{"compound": "α-cristobalite SiO2(101) with a single-silanol density of 4.9 nm⁻²", "system": "band of the bend of CH bonded to two C and Hf (the 4th highest in wavenumber of 5 such; 2 modes per cell) at the reacting site after the step O-Hf(C5H5)(NMe2)(OH)* + H2O → O-Hf(C5H5)(OH)2* + HNMe2 (earlier: HfCp(NMe2)3 binds at O-H and loses NMe2 as HNMe2, then H2O replaces the grafted group's NMe2 with OH, releasing HNMe2), in-plane cell area of 1.6 nm²", "method": "rev-vdW-DF2", "remark": "not checked against measurements; the product may have lower forms", "IR intensity per cell with the field normal to the surface [km/mol]": 0.3}